DFT results

* Co1 Sc2 Zr1(210) surface (Pnma, no. 62), spin-restricted: PBEsol surface energy 1.65 J/m2
* Cu1 Ge1 In1 S4 (I-4, no. 82): r2SCAN formation energy -0.55 eV/atom
* Fe1 Ge3 Mn4(10-12) surface (P-31m, no. 162), slab: large: the study of adsorption in BEEF-vdW (on RPBE's structures) spread of the adsorption energy of O over BEEF-vdW's ensemble 0.24 eV
* Br6 Li2 Re1 (R-3, no. 148): r2SCAN+rVV10 barrier to sliding 1.25 meV/Å²